Crystal	Space group	System	Functional	Remark	Surface energy [J/m²]
monoclinic Ni3Mn3V4O16	C2	(130) surface	r2SCAN+U	-	1.0
trigonal BaMgO2	P3121	(11-22) surface	DFT (r2SCAN)	-	1.1
orthorhombic AlTiCS2	Cmcm	(021) surface	DFT (PBEsol)	-	0.1
tetragonal In4AlAs5	I-4	(120) surface	DFT (r2SCAN)	-	0.6
orthorhombic SrZnTe2	Pnma	(101) surface	r2SCAN+rVV10	-	0.4
tetragonal Nb3Ge	P42/n	(100) surface	DFT (r2SCAN)	-	2.3
GeSi7C8	P63mc	(0001) surface	DFT (r2SCAN)	may be polar	3.9
triclinic Fe2RuAl2Si3	P-1	(011) surface	DFT (r2SCAN)	-	1.8
hexagonal Pt2ZrAl	P63/mmc	(0001) surface	DFT (PBEsol)	-	2.1
tetragonal DyPaO4	P4/mmm	(101) surface	DFT (r2SCAN)	-	1.0
cherepanovite (RhAs)	-	(210) surface	DFT (r2SCAN)	-	0.9
CsTi2W7Si18N36	P-6m2	(0001) surface	DFT (r2SCAN)	-	0.1